Computed values

formula & case & functional & remark & d_min(Hf–O) [angstrom] & d_max(Hf–O) [angstrom] & interatomic distance of the Hf-S bond (substrate to adsorbate) [angstrom] \\
\hline
hydroxylated monoclinic HfO2 (-111) facet with 2.3 terminal OH and 2.3 μ-OH groups per nm² & surface Hf atom (bonded to 6 O, and to S of the adsorbate; 1.6 Å below the adsorbate-free surface's top heavy atom) beside reacted COS (turned into CHO2S (with OH from the slab, on Hf)), θ = 0.76 nm⁻² & r2SCAN+rVV10 & other products may be lower & 2.07 & 2.24 & 2.80 \\